{"compound": "(101) tetragonal Al2Co5Ti3 surface", "space_group": "P4/mmm, no. 123", "system": "11.4 Å film", "method": "PBEsol", "mean distance to the nearest neighbour [Å]": 2.407, "distance between the film's outermost nuclei [Å]": 10.64, "shortest distance between two atoms [Å]": 2.284}